Simulation summary

compound  space group  functional  atomic volume [Å³ per atom]
K4SnAs2F14  P-1, no. 2  r²SCAN  16.0